Simulation summary

Within PBE, intermetallic TbCr4In8 (space group Fmm2) is found to have a volume per atom of 22 Å^3/atom.
Within PBEsol+D3(BJ), AlB3N4 (space group Imm2) (at 1 GPa) is found to have a theoretical band gap of 3.0 eV.
TiSi6C7 (space group R3m) ((0001) biaxial strain, ε = +0.75%) was studied in PBEsol, where its volume per atom equals 11 Å^3/atom.
Within PBEsol, GeSiO4 (space group C2) (-1% uniaxial strain along [001]) is found to have a longest Si–neighbour distance in the first coordination sphere of 1.629 Å.
AlInC3N6 (space group R3c) was studied in PBEsol, where its conduction-band effective mass equals 0.94 mₑ.
Within PBE+D3(BJ)+SOC, a 2D slab of Sb2SeTe2 (uniaxial ε = -0.5% along the shortest lattice translation) (remark: doubtful) is found to have a VBM depth below vacuum of 5.3 eV.
Within r²SCAN, a 2D slab of CrAsS4 (biaxially strained in plane by +0.75%) (remark: not the ground state) is found to have a nearest-neighbor distance averaged over all atoms of 2.216 Å, a z_max − z_min of the atomic positions of 3.635 Å, a minimum distance from S to its nearest neighbors of 2.147 Å and a longest S–neighbour distance in the first coordination sphere of 2.471 Å.
ordered Mg0.5Zn0.5GeO3 (space group R3) was studied in SevenNet-0 (machine-learned potential), where its compression modulus equals 164 GPa.